First-principles data

Q: What does r2SCAN+rVV10 give for a surface O atom (bonded to 2 H and Hf; donating an H bond to O; 0.1 Å below the adsorbate-free surface's top heavy atom) beside reacted SiCl4 (split into Cl3Si (on O) and Cl (on Hf)) on amorphous HfO2 with 6.7 OH per nm² (coverage 0.84 per nm²) (remark: one small patch, and a learned potential made the glass; other products may be lower)?
A: The min. O-H bond distance is 0.96 Å, the O-H bond length (max) is 1.00 Å, the r(O-Hf) is 2.27 Å and the H-bond distance between its own H and the accepting O atom is 1.67 Å.

Task: estimate the r2SCAN+rVV10 result for a surface O atom (bonded to 2 H and Al; donating an H bond to Cl, donating an H bond to O; level with the adsorbate-free surface's top heavy atom) beside reacted HfCl4 (split into Cl3Hf (on O) and Cl (with no bond to the surface)) on AlN(0001), with OH on three in four of the top Al atoms and H2O on the rest (coverage 1.00 per nm²) (remark: the slab has an unscreened polarization field; the surface is metastable, as it has a lower form; other products may be lower).
Answer: min. O-H bond distance 0.98 Å, O-H bond length (max) 1.10 Å, r(O-Al) 1.81 Å, H-bond distance between its own H and the accepting O atom 1.37 Å and H-bond distance between its own H and the accepting Cl atom 2.16 Å